Simulation summary

[hybrid DFT (HSE06)] Pd-Au-Sn compound Pd₉AuSn₂ (space group P4/mmm), neutral Pd vacancy (site 1 of 4), 24-atom cell: electronic DOS in a window of about ±0.4 eV centered on the Fermi energy = 0.414 states/eV per atom